Calculated properties

Q: What does optB88-vdW//rev-vdW-DF2 give for the reaction Ru(CH3)Cp(CO)2* + O* → Ru(CH2)Cp(CO)2* + OH* on Ru(0001) precovered with 10.1 O per nm² (slab cell with a surface area of 1.59 nm²) (remark: the same calculation in rev-vdW-DF2 missed its lab check on clean surfaces' barriers; the barrier may be too high, as the path starts above the reactants' lowest state; the clean surface's cell may differ in width; it binds differently on the clean surface)?
A: The TS energy shift, covered minus clean surface, gas-referenced is 2.51 eV.

Task: estimate the CCSD(T)//ωB97X-D3(BJ) result for the homogeneous gas-phase protolytic reaction between SiF(OCH3)3 and HF producing SiF2(OCH3)2 and CH3OH.
Answer: enthalpy of reaction at 298 K -33.6 kJ mol⁻¹

Q: What does PBEsol ΔSCF on r2SCAN+rVV10 geometries give for a Co atom (bonded to 4 C and Co, and to Ru and Al of the surface) of intact adsorbed dicobalt hexacarbonyl tert-butylacetylene on clean RuAl(110) slab (1.00 nm⁻² coverage) (remark: not checked against measurements; partly dissociated, with a bond stretched by over 18%; at best metastable, as a reacted form is lower; less sure for a transition metal in a compound)?
A: The core-level Co 2p3/2 binding-energy shift (relative to Co bonded to 5 C and Co in gaseous CCTBA, after adding the adsorbate-free surface's work function) is -3.32 eV.

Q: What does r2SCAN give for interstitial O in HfO2 in Pca21 (net spin 1 μB at charge +1 and 0 μB at charge 0) (remark: one charge is never the lowest (negative U))?
A: The mass-weighted displacement ΔQ between charge states +1 and 0 is 2.80 amu^½ Å and the maximum atomic displacement between charge states +1 and 0 is 0.25 Å.

Q: What does LC-ωPBE-D3(BJ)/SMD//B3LYP-D4 with no outer waters and a literature proton hydration energy give for the ionization equilibrium [Te(C4H3O6)(OH)4]⁻ ⇌ H⁺ + [Te(C4H2O6)(OH)4]²⁻ in water (ligand, in any protonation state: L-tartrate) (remark: the same calculation in ωB97M-V/SMD missed its lab check; the method's mean absolute error on like measurements is 4.1 log units)?
A: The pKa value at 25 °C is 3.9.

Q: What does PBE0-D3(BJ)//ωB97X-D3(BJ) give for the reactant complex of the gas-phase ligand exchange MoOF4 + Al(N(CH3)2)3 → MoO(N(CH3)2)F3 + Al(N(CH3)2)2F (singlet state) (remark: not checked against measurements)?
A: The H − H(separated reactants) at 298 K is -96.8 kJ mol⁻¹.

Q: What does RPBE on rescaled r2SCAN geometries give for an added sulfur atom in amorphous TaN (in one cell, at the highest saddle of the easiest endless path, with nearby atoms N 1.65, Ta 2.42, Ta 2.59, Ta 2.60, Ta 2.67, Ta 2.86, Ta 3.05, Ta 3.07 Å away, without zero-point energy) (remark: not checked against measurements; the glass itself settled at a saddle, which makes this unsure; a most stable site has a host atom moved to another place, and a lower one may have been missed; for H in metallic glasses such barriers are mostly above the measured ones; a learned potential made the glass)?
A: The activation energy for diffusion is 4.15 eV.

Task: estimate the r2SCAN+rVV10 result for a short-circuited capacitor of tetragonal P4mm BaTiO3(001) with O-terminated RuO2(110) electrodes (11 cation planes thick, ending in BaO, rutile RuO2 strained to fit the film, single domain, polarity named as it started, at the interface that the polarization points toward) (remark: not checked against measurements; the film didn't stay uniform, so its phase and any polarization are only the starting ones; an interface reacted).
Answer: areal density of contacts between oxygen in the film and ruthenium in the electrode 1.3 per nm², minimum distance between O in the film and Ru in the electrode 1.93 Å, interatomic distance averaged over O(film)···Ru(electrode) contacts 1.93 Å, areal density of contacts between barium in the film and oxygen in the electrode 11.4 per nm², minimum distance between Ba in the film and O in the electrode 2.57 Å and interatomic distance averaged over Ba(film)···O(electrode) contacts 2.85 Å

Q: What does rev-vdW-DF2 give for an ordered monolayer of the thiol C8H18S (R-SH → RS* + ½ H2, R = octyl) on bare (001) face of tetragonal W2N adopting the β-Mo2N structure (areal density 5.46 nm⁻², 1-molecule supercell)?
A: The total number of gauche linkages in the tails is 0 per cell, the mean count of surface attachment bonds is 2 per molecule and the mean S_ads–W_surf bond length is 2.54 Å.

Task: estimate the rev-vdW-DF2 result for Si2Cl6* dissociation to SiCl2SiCl3* + Cl* on the (112) face of Si-terminated tetragonal MoSi2 carrying 8.1 CO per nm² (slab cell with a surface area of 1.24 nm²) (remark: this method missed its lab check on clean surfaces' barriers; the layer has a lower arrangement that the search missed; the surface itself rearranges; the layer rearranges into a lower form than its reference; may include a further rebuilding of the surface; only an estimate, as no saddle converged).
Answer: apparent activation barrier, referenced to the gas-phase reactant 1.09 eV

Task: estimate the PBE0-D3(BJ)/SMD//B3LYP-D4 result for hydrolysis of Zr(OH)3–OZr(OH)3 (a cluster mimicking ZrO2) at the Zr–O bond promoted by NH3(aq) (3 more waters included explicitly, 1 mol dm⁻³ etchant, proceeds by hydrolysis) (remark: this method missed its lab check; includes the metal's uptake of water; the metal may hold too few waters; forms with a further bridge, which can be much lower, were left out).
Answer: complexation free energy at 25 °C (reactant complex minus separated reactants) -67.7 kJ mol⁻¹ and relative Gibbs energy of the post-reaction complex (25 °C, separated reactants as zero) -30.7 kJ mol⁻¹

Task: estimate the r2SCAN result for a Zn atom (bonded to 4 O; 2.81 Å from the defect) at an O vacancy (charge +2; the missing O was bonded to 2 In and 2 Zn; nearest metals Zn at 2.1 Å, In at 2.2 Å, In at 2.6 Å, Zn at 2.8 Å and Zn at 3.1 Å) in amorphous multicomponent oxide with In, Ga and Zn cations in a mole ratio of 5:1:6 (remark: not checked against measurements; a learned potential made the glass; without the cell's charged background, about 0.2 eV higher per unit of positive charge; with the core hole its sign may differ).
Answer: initial-state Zn 1s core-level binding energy shift relative to the Zn average in the defect-free film 0.55 eV and initial-state Zn 1s core-level shift (CLS) from the same atom's binding energy in the pristine structure 0.52 eV

Q: What does a collision-limit estimate on PBE0-D3(BJ) give for the gas-phase reaction ZnCl2(NCMe) → ZnCl2 + MeCN (NCMe: acetonitrile) (remark: not checked against measurements)?
A: The log₁₀ of the upper-bound high-pressure-limit rate coefficient in s⁻¹ at 200 °C is 9.1, the log₁₀ of the upper-bound high-pressure-limit rate coefficient in s⁻¹ at 300 °C is 10.2 and the log₁₀ of the upper-bound high-pressure-limit rate coefficient in s⁻¹ at 400 °C is 11.0.

Task: estimate the r2SCAN result for near-interfacial O_i defect in an a-La2O3/a-SiO2 stack (layer: amorphous La2O3, distance from interface 1: 5.3 Å, bonded atoms: 3 La + 1 O (charge +2), 4 La (charge -2)) (remark: one site in one model; includes a wider rearrangement of the stack; the defect moves or rebonds away from this site; the same calculation in HSE06 missed its lab check).
Answer: thermodynamic transition level ε(0/-2) relative to the valence band maximum of amorphous La2O3 0.81 eV

Q: What does DLPNO-CCSD(T)/CBS//B3LYP-D4 plus ωB97M-V/SMD solvation give for aqueous-phase scission of the silicon–oxygen bond in SiF3-OSi(OH)3 (a molecular model for SiO2) by the F⁻ ion (extra explicit waters: 2, etchant: 1 M, mechanism: associative) (remark: this method missed its lab check; in ωB97M-V/SMD it lies below a neighboring minimum, so is no barrier from that side)?
A: The ΔG(isolated reactants → Si–O cleavage TS4) at 25 °C is -15.7 kJ mol⁻¹.

Task: estimate the LDA result for wurtzite GaN co-doped with Zn (8.33% of cation sites) and Zr (8.33% of cation sites) (biaxially strained (0%) (0001) film, single Ga40Zn4Zr4N48 SQS, coherent polarization reversal through the layered hexagonal phase) (remark: the same calculation in r2SCAN+rVV10 missed its lab check; real films switch at far lower fields).
Answer: intrinsic switching field from the maximum slope of the energy path, forward 37.1 MV/cm and E_c (intrinsic, max. path slope, backward) 36.8 MV/cm

Q: What does TASK give for an H interstitial defect near the Al2SiO5–GaN(0001) interface (5.0 Å into amorphous Al2SiO5 from interface 1, Ga face (0001) of GaN against Al2SiO5, bonded to 1 O at charge +1 and to 1 Si at charge -1) (remark: one site in one model; a metastable level in HSE06; the H stays a proton, with its electrons on the stack's own atoms; the same calculation in HSE06 missed its lab check)?
A: The 0/-1 trap level above the GaN valence band edge is 0.66 eV.

Q: What does r2SCAN+rVV10 give for an O vacancy in the near-interface region of amorphous HfO2 on a single WSe2 layer (at a depth of 4.6 Å in amorphous HfO2 from interface 1, 4-fold coordinated by Hf) (remark: one site in one model; shallow levels aren't counted; a lower structure may be missing)?
A: The charge state stable throughout the bandgap of single-layer WSe2 is 2 e.

Q: What does HSE06 on r2SCAN geometries give for InSb (F-43m) with Sn on 6.25% of the In sites (9.0×10²⁰ cm⁻³) (periodic array of neutral dopants, at the undoped r2SCAN+rVV10 lattice, no spin-orbit coupling) (remark: not checked against measurements; the sampled k-points may miss some valleys)?
A: The height of the Fermi level above the conduction band bottom is 1.071 eV.

Q: What does r2SCAN give for the indium recoil atom in InP in F-43m, cubic (PKA coordinated by 4 P, 144-atom supercell, 0 K, recoil direction [-1 -0.72 0.65], 11° from the direction to a bonded neighbor, impact parameter 0.5 Å with the P atom 2.5 Å ahead, single trajectory, PKA energy 17.2 eV) (remark: not checked against measurements)?
A: The stored defect energy after relaxation is 6.05 eV.

Q: What does HSE06 give for tellurium incorporated on the oxygen sublattice (Te_O) in bixbyite In2O3 in Ia-3, cubic (charge +1, spin 1/2, about C1 symmetry, nucleus: Te with 1 O at 2.25 Å and 4 In at 2.55 to 3.06 Å, part of the defect and with the most spin) (remark: this charge is never the stable one; the isotropic part lacks core polarization; in a test radical the isotropic part was over 25% off the all-electron value)?
A: The smallest-magnitude principal value of the ¹²⁵Te hyperfine tensor is -1297 MHz, the ¹²⁵Te A_yy (principal hyperfine value intermediate in magnitude) is -1302 MHz and the ¹²⁵Te hyperfine coupling, principal component largest in absolute value is -2508 MHz.

Task: estimate the DD-r2SCAN result for platinum incorporated on the silicon sublattice (Pt_Si) in 3C-SiC (ground-state structure at each charge state q) (remark: the spin is unsure; not checked against measurements).
Answer: triply degenerate eigenvalue of the elastic dipole tensor (q = -1, E_F = E_v, > 0 for dilatation of the crystal) 11.3 eV

Task: estimate the optB88-vdW//rev-vdW-DF2 result for HfHCp(NH)Cl adsorbed on Hf/N-terminated HfN(100) (remark: the same calculation in rev-vdW-DF2 missed its lab check).
Answer: formation energy with Hf(s), CH4(g), HCl(g), NH3(g) and H2(g) as reference species -1.03 eV

Task: estimate the PBE0-D3(BJ)/SMD//B3LYP-D4 result for the breaking of the Sn-O bond in a cluster model of SnO2, Sn(OH)3-OSn(OH)3, on reaction with HF2⁻ in the aqueous phase (plus 3 explicit H2O, etchant conc. 1 M, route beginning with attachment of the incoming group to the metal) (remark: this method missed its lab check; includes the metal's uptake of water; the metal may hold too few waters; forms with a further bridge, which can be much lower, were left out).
Answer: complexation free energy at 25 °C (reactant complex minus separated reactants) -73.6 kJ mol⁻¹, relative Gibbs energy of TS1 (Sn-F bond forming and H transfer, 25 °C, separated reactants taken as zero) -54.1 kJ mol⁻¹, Gibbs free energy of the first intermediate (bond intact, new non-water ligand on the metal) relative to the separated reactants at 25 °C -96.0 kJ mol⁻¹, ΔG‡(TS2) with respect to the separated reactants for Sn–F bond formation at 25 °C -66.3 kJ mol⁻¹, G(INT2) − G(separated reactants) at 25 °C (bond intact, new non-aqua ligand on the metal) -130.3 kJ mol⁻¹ and G_rel of the 3rd TS (Sn-O bond-breaking step, T = 25 °C, zero at isolated reactants) -79.3 kJ mol⁻¹

Q: What does transition-state theory on RPBE with PBEsol's prefactor give for a lone Pd adatom at a step of Ta(110) whose edge runs along a close-packed row (remark: the same calculation in r2SCAN+rVV10 missed its lab check on barriers)?
A: The hop-over (roll-over) step-descent rate per path at 25 °C is 5.4e-05 s⁻¹, the hop-over (roll-over) step-descent rate per path at 100 °C is 0.11 s⁻¹, the hop-over (roll-over) step-descent rate per path at 250 °C is 660 s⁻¹ and the hop-over (roll-over) step-descent rate per path at 400 °C is 82000 s⁻¹.

Q: What does r2SCAN+rVV10 give for Cl-adsorbed In0.5Ga0.5As(110) (θ = 5.5 Cl/nm², initially adsorbate-free surface) (1.46 nm² slab cell) (remark: a rebuilt layer, which a real surface needn't reach; from a provisional projection; the alloy is an ordered stand-in)?
A: The mean ICOHP of the intact Ga–As back bonds before modification, for surface Ga bonded to 2 Cl of the added atoms is -5.36 eV and the back-bond strength as mean ICOHP after modification, intact Ga–As bonds of surface Ga bonded to 2 added Cl is -5.20 eV.

Task: estimate the RPBE on rescaled rev-vdW-DF2 geometries result for inward diffusion of H at the Al-terminated NiAl(100) surface (the most weakly bound atom of an adsorbed layer of 10.6 H atoms/nm² (7 per cell), with the others left on the surface, from its most stable site up to 2.15 Å deep to that 2.15 to 4.3 Å deep) (remark: not checked against measurements).
Answer: zero-point-exclusive overall barrier height 0.80 eV

Task: estimate the rev-vdW-DF2 result for the band of the symmetric N-C stretch of CH3 bonded to N (3 modes per cell) at the reacting site after the step N-H* + Hf(NMe2)4 → N-Hf(NMe2)3* + HNMe2 on NH2/H-terminated AlN(10-10) (one NH2 on each surface Al, one H on each surface N) (0.9 nm² per periodic cell) (remark: the product may have lower forms).
Answer: ⟨d⟩ of the stretching bonds 1.453 Å

Task: estimate the HSE06 on r2SCAN+rVV10 geometries result for an unsupported (010) nanosheet comprising 6 cationic layers of m-ZrO2 (P21/c) (2 H2O adsorbed on each surface per 27 Å² cell) (remark: not checked against measurements; sensitive to the arrangement of H).
Answer: magnitude of the vacuum-level step across the film 0.00 eV and ionisation energy change ΔIE from the bare film (bulk band-edge reference, two-face average) -2.03 eV

Q: What does rev-vdW-DF2 give for the reaction Cu(hfac)* → Cu* + hfac* on Al/Cu-terminated θ-CuAl2(101) (hfac: hexafluoroacetylacetonate) (remark: this method missed its lab check; the saddle has no imaginary mode on a rigid slab; the surface itself rearranges; the barrier may be far too high, as the path may not begin at the reactant's lowest pose)?
A: The energy barrier for the surface reaction from the adsorbed initial state is 0.52 eV.

Task: estimate the r2SCAN result for Tl-substituted 4H-SiC (P63mc, 2.78% of C atoms replaced, dopant density 1.3×10²¹ cm⁻³) (dopants: neutral and periodic, site: hexagonal, neighbors: 4 Si, lattice: undoped r2SCAN, site symmetry: 3m, SOC: off) (remark: not checked against measurements).
Answer: computed undoped host band gap 2.605 eV

Q: What does HISS give for an O vacancy with added NH near the interface of amorphous Al2O3 on single-layer MoS2 (depth in a-Al2O3 = 1.5 Å, relative to interface 1) (remark: one site in one model; shallow levels aren't counted)?
A: The equilibrium charge state at E_F = E_VBM of monolayer MoS2 is 1 e and the most stable charge state for E_F at the CBM of single-layer MoS2 is 0.00 e.